Simulation summary

With HSE06-D3(BJ)//r2SCAN+rVV10, we obtain for the reaction SiH3* → SiH3(g) (desorption of a radical) at a surface C atom on 4H-polytype SiC(000-1) otherwise covered by H (H bonded to a neighbouring C, A = 0.98 nm² per cell) (remark: not checked against measurements) an energy cost of desorption of 4.24 eV.

Calculations on the reaction Al(CH3)2* → AlCH3* + CH3(g) (desorption of a radical) at a surface As atom at the trench's edge on otherwise pristine GaAs(001)-(2×4)β2 (surface cell area 2.55 nm²) with RPBE//r2SCAN+rVV10 (remark: not checked against measurements; includes a rearrangement of the surface; the surface rearranged as it relaxed) yield an energy cost of desorption of 2.78 eV.